Task: estimate the optB88-vdW result for RhMo$_2$Nb$_2$Ta (I4mm, #107) (pressure: 4 GPa).
Answer: density of states within about 0.4 eV of the Fermi level 0.699 states/eV per atom

Q: What does SOGGA give for Ag$_4$CaP$_2$ (Cmmm, #65)?
A: The density of states within about 0.2 eV of the Fermi level is 0.243 states/eV per atom.

Task: estimate the DFT (PBEsol) result for Pb$_3$Ge$_5$ (Pmm2, #25).
Answer: formation energy 0.23 eV per atom

Q: What does r2SCAN meta-GGA give for BiNaFr$_2$H$_2$F$_4$ (I4/mmm, #139)?
A: The hole mass (harmonic mean over directions) is 1.346 m_e.